Calculated properties

With SCAN, we obtain for FePt6Ni (P4/mmm) (remark: doubtful: it includes the strain energy of another functional's geometry) a ΔEf of -0.29 eV/atom. With rSCAN, we obtain for LaZrPd6 (P4/mmm, No. 123) (remark: doubtful: it includes the strain energy of another functional's geometry) a ΔEf of -0.84 eV/atom. Calculations on MnIr2Ge (Fm-3m, No. 225) with LDA (remark: doubtful: it includes the strain energy of another functional's geometry) yield a ΔEf of -0.03 eV/atom. Calculations on LaInHgTe3 (Cmcm, No. 63) with WC yield a ΔEf of -0.75 eV/atom. Calculations on V2Ti3Si4 (P21/c) with r²SCAN yield a ΔEf of -0.60 eV/atom. With OFR2, we obtain for CeAu4ZnGa (P42/mmc, No. 131) (remark: doubtful: it includes the strain energy of another functional's geometry) a ΔEf of -0.47 eV/atom. With r2SCAN+rVV10, we obtain for SbBSe (R-3m, No. 166) a ΔEf of 0.50 eV/atom. With PET-OMat-S (machine-learned potential), we obtain for V6TaMn (Cmmm) a ΔEf of -0.04 eV/atom. Calculations on PbHg2SeTe2 (Cm, No. 8) with optB86b-vdW (remark: doubtful: it includes the strain energy of another functional's geometry) yield a ΔEf of -0.09 eV/atom. With GGA-PBEsol, we obtain for Tl3Bi (P63/mmc, No. 194) a ΔEf of 0.05 eV/atom. With GGA-PBEsol, we obtain for Ta2WCo5 (Pmmm, No. 47) a ΔEf of -0.12 eV/atom. Calculations on BaBi2HfO6 (R3, No. 146) with SCAN yield a ΔEf of -2.36 eV/atom. Calculations on Co5PtCu (I4mm, No. 107) with GGA-PBEsol yield a ΔEf of 0.06 eV/atom. Calculations on Sn2WMoS8 (P3m1, No. 156) with rev-vdW-DF2 yield a ΔEf of -0.51 eV/atom. Calculations on La8As2Sb2SeS3 (C2/m) with PET-OMat-S (machine-learned potential) yield a ΔEf of -1.77 eV/atom. With OFR2, we obtain for V2Os (P-3m1) a ΔEf of -0.35 eV/atom. Calculations on Cs2TiBr4I2 (Immm, No. 71) with PET-OMat-S (machine-learned potential) yield a ΔEf of -1.54 eV/atom. With GGA-PBEsol, we obtain for Ge2Si (I4/mmm, No. 139) a ΔEf of 0.34 eV/atom. Calculations on Ba4Ir4Ga2SiGe (I4mm, No. 107) with MS-B86bl (remark: doubtful: it includes the strain energy of another functional's geometry) yield a ΔEf of -0.54 eV/atom. Calculations on Cs2La2TeSe3 (P3m1, No. 156) with optPBE-vdW yield a ΔEf of -1.81 eV/atom. With RPA@PBEsol, we obtain for Mn4AlC2As (P-6m2, No. 187) (ferromagnetic) (remark: doubtful: it includes the strain energy of another functional's geometry) a ΔEf of -0.11 eV/atom. Measurements on CuAl (C2/m) find a formation enthalpy of -9.8 kcal/mol (298 K). With RPA@r2SCAN, we obtain for CuAl (R-3m, No. 166) a ΔEf of -0.10 eV/atom. With r²SCAN, we obtain for Y3Ni3Cd2N2 (R-3m, No. 166) a ΔEf of -0.42 eV/atom. With HSE, we obtain for Li2PbGeS3Se (Cm) a ΔEf of -0.87 eV/atom. Experimentally, SiC (phase not stated) has a formation enthalpy of -15 kcal/mol (298 K). Calculations on 87R-SiC (R3m) with revTPSS (remark: doubtful: it includes the strain energy of another functional's geometry) yield a ΔEf of -0.37 eV/atom. Calculations on PdGeS (Pca21, No. 29) with GGA-PBEsol yield a ΔEf of -0.53 eV/atom. With LDA, we obtain for Y3Au2Ag3 (P-62m, No. 189) (remark: doubtful: it includes the strain energy of another functional's geometry) a ΔEf of -0.57 eV/atom. Calculations on MgSnBr6 (P312, No. 149) with PBEsol+D3(BJ) yield a ΔEf of -1.30 eV/atom. With WC, we obtain for AgCu2Cl4 (P-42m, No. 111) (remark: doubtful: it includes the strain energy of another functional's geometry) a ΔEf of -0.49 eV/atom. Calculations on In2SeS (P2/m) with HSE (remark: doubtful: it includes the strain energy of another functional's geometry) yield a ΔEf of -0.58 eV/atom. Calculations on BaPdSn2 (Cmcm, No. 63) with AM05 (remark: doubtful: it includes the strain energy of another functional's geometry) yield a ΔEf of -0.74 eV/atom. With GGA-PBEsol, we obtain for Tl2CrF6 (P-3m1, No. 164) a ΔEf of -2.22 eV/atom.